First-principles data

When CsNa<sub>2</sub>TaS<sub>4</sub> (Ama2) is calculated with r2SCAN+rVV10, the density is 2.97 g/cm³, the energy above competing phases is 87 meV/atom and the cohesive energy is 4.28 eV/atom.
We ran r2SCAN on Ti<sub>3</sub>O<sub>2</sub> (Amm2) and found that its density is 4.95 g/cm³, its energy above competing phases is 53 meV/atom, its cohesive energy is 6.21 eV/atom and its states at Fermi level is 0.13 per eV per atom.
When Ba<sub>3</sub>Nb<sub>4</sub>O<sub>12</sub> (P4/mmm) is calculated with r2SCAN, the density is 6.08 g/cm³, the energy above competing phases is 25 meV/atom, the cohesive energy is 6.57 eV/atom and the states at Fermi level is 0.20 per eV per atom.
We ran r2SCAN on GdPdAuIn (R-3m) and found that its density is 11.57 g/cm³, its cohesive energy is 4.26 eV/atom and its states at Fermi level is 0.48 per eV per atom.